Simulation summary

* tetragonal KTlRuCl4 (No. 107): HSE06 hybrid DFT calculated minimum direct band gap 2.02 eV